Formula & Symmetry & System & Theory & Remark & Surface formation energy [J/m2] \\
\hline
InAu₃Sc₂ & P-3m1, #164 & (10-10) facet, 12.3-Å-thick slab & mBEEF & doubtful: it includes the strain energy of another functional's geometry & 1.14 \\